{"compound": "ReIrBe2", "space_group": "Fm-3m", "method": "r²SCAN", "total magnetic moment per atom [μB per atom]": 0.48}
{"compound": "CsXeF5", "space_group": "Pnma, No. 62", "method": "r2SCAN+rVV10", "total magnetic moment per atom [μB per atom]": 0.00}
{"compound": "BeAl2CSe2", "space_group": "I-4m2", "method": "r²SCAN", "total magnetic moment per atom [μB per atom]": 0.00}
{"compound": "Li3ScTiV3Co5Ge5", "space_group": "Cm, No. 8", "method": "r2SCAN+rVV10", "total magnetic moment per atom [μB per atom]": 0.00}